Simulation summary

rev-vdW-DF2 gives an ordered monolayer of the carboxylic acid C7H5F9O2 (R-COOH → RCOO* + H*, R = 1H,1H,2H,2H-perfluorohexyl, H* on a surface anion) on clean monoclinic HfO$_2$(001) (3.79 molecules per nm², 1 per cell) (remark: includes a rearrangement of the surface) a number of gauche defects in the chains of 0 per cell, an average number of bonds to the surface of 3 per molecule and a mean bond length between adsorbate O and surface Hf of 2.34 Å.